We ran PET-OMat-S (machine-learned potential) on Al3P2As (C222) and found that its shear modulus (Hill average) is 44.37 GPa, its Young's modulus (Hill average) is 111.7 GPa, its Poisson's ratio (Hill average) is 0.259, its Vickers hardness (empirical estimate) is 6.700 GPa, its longitudinal speed of sound in a polycrystal is 7.009 km/s and its transverse speed of sound in a polycrystal is 3.998 km/s.
We ran HSE06 hybrid DFT on Li2TiN2 (P-3m1) (-1.2% uniaxial strain along [1-100]) and found that its theoretical smallest direct gap is 2.545 eV.
We ran HSE06 hybrid DFT on BaSrAsI (R3m) (-1.6% biaxial strain in the (11-20) plane) and found that its theoretical smallest direct gap is 2.028 eV, its energy relative to the unstrained cell is 3.344 meV/atom and its mean in-plane stress, positive in tension is -0.876 GPa.
We ran SevenNet-l3i5 (machine-learned potential) on TaLiNa2O4 (Cm) and found that its elastic Debye temperature is 320.5 K.